HSE06 predicts that Cu2FeAlO4 [P-3m1] (remark: doubtful: the run may have ended in a false, metastable or unconverged electronic or spin state) has a computed bandgap energy of 2.8 eV.

HSE06 gives rhombohedral ordered PbS0.5Te0.5 [R3m] (ε_biax = +1% in the (0001) plane) a computed Eg (direct) of 1.017 eV.

MACE-MPA-0 (machine-learned potential) predicts that tetragonal trinickel boride [I-42m] has a bulk modulus of 237 GPa.

PBEsol predicts that MnNi5Fe2 [I4/mmm] (-3% biaxial strain in the (001) plane, other dimensions held) has a D(E) averaged from about 0.2 eV below to about 0.2 eV above EF of 1.010 states/eV per atom, an electron spin polarization in an energy window around EF of 0.59 %, a largest local spin magnetic moment μ_spin of 2.962 Bohr magnetons and a direction-averaged in-plane stress σip (positive for tension) of -14.93 GPa.

r2SCAN-L predicts that trigonal HgGeTeO6 [P312] has an orientationally averaged effective hole mass (harmonic average) of 1.006 m0.

HSE06 predicts that tetragonal scandium zinc antimonide (Sc2ZnSb4) [P-4m2] (ε_biax = +1.6% in the (001) plane) (remark: doubtful: the k-mesh, or the interpolation on it, may be too coarse) has a D(E) averaged from about 0.2 eV below to about 0.2 eV above EF of 0.252 states/eV per atom.

r2SCAN gives orthorhombic magnesium manganese oxide (MgMnO3) [Cmcm] (remark: not the ground state) a ΔEf of -2.2 eV per atom.

r2SCAN+D3(BJ) gives monoclinic C4H7I2NS2 [Cc] (pressure: 10 GPa) a min. optical phonon freq. at Γ (imag. as negative) of 49.31 cm⁻¹.